Relaxed structures from a DFT study of a 4-layer stack of GaSe in AbbA CaaC AccA CaaC stacking; sites lettered from the bottom, anions in capitals

They can include metastable forms, forms that only their symmetry keeps from distorting, and reference structures, such as a clean host or a free molecule. Many lattices were held, and may come from another functional.

A free-standing sheet (8 Ga and 8 Se atoms), relaxed in r2SCAN+rVV10:
16
Lattice="3.2484 -1.8754 0 3.2484 1.8754 0 0 0 43" pbc="T T F"
Se 0 0 7.017
Ga 2.166 0 8.179
Ga 2.166 0 10.612
Se 0 0 11.774
Se 4.331 0 15.076
Ga 0 0 16.239
Ga 0 0 18.671
Se 4.331 0 19.834
Se 0 0 23.156
Ga 4.331 0 24.319
Ga 4.331 0 26.751
Se 0 0 27.914
Se 4.331 0 31.236
Ga 0 0 32.398
Ga 0 0 34.831
Se 4.331 0 35.993

A free-standing sheet (8 Ga and 8 Se atoms), relaxed in rev-vdW-DF2:
16
Lattice="3.2759 -1.8914 0 3.2759 1.8914 0 0 0 43" pbc="T T F"
Se 0 0 7.021
Ga 2.184 0 8.204
Ga 2.184 0 10.655
Se 0 0 11.839
Se 4.368 0 15.044
Ga 0 0 16.228
Ga 0 0 18.68
Se 4.368 0 19.864
Se 0 0 23.11
Ga 4.368 0 24.295
Ga 4.368 0 26.746
Se 0 0 27.931
Se 4.368 0 31.186
Ga 0 0 32.371
Ga 0 0 34.822
Se 4.368 0 36.005

A free-standing sheet (8 Ga and 8 Se atoms), relaxed in optB86b-vdW:
16
Lattice="3.2677 -1.8866 0 3.2677 1.8866 0 0 0 43" pbc="T T F"
Se 0 0 7.023
Ga 2.178 0 8.208
Ga 2.178 0 10.655
Se 0 0 11.841
Se 4.357 0 15.048
Ga 0 0 16.235
Ga 0 0 18.682
Se 4.357 0 19.868
Se 0 0 23.11
Ga 4.357 0 24.297
Ga 4.357 0 26.744
Se 0 0 27.931
Se 4.357 0 31.179
Ga 0 0 32.367
Ga 0 0 34.814
Se 4.357 0 35.999

A free-standing sheet (8 Ga and 8 Se atoms), relaxed in LDA:
16
Lattice="3.2099 -1.8532 0 3.2099 1.8532 0 0 0 43" pbc="T T F"
Se 0 0 7.333
Ga 2.14 0 8.5
Ga 2.14 0 10.905
Se 0 0 12.074
Se 4.28 0 15.171
Ga 0 0 16.341
Ga 0 0 18.746
Se 4.28 0 19.916
Se 0 0 23.059
Ga 4.28 0 24.23
Ga 4.28 0 26.635
Se 0 0 27.806
Se 4.28 0 30.949
Ga 0 0 32.12
Ga 0 0 34.524
Se 4.28 0 35.691
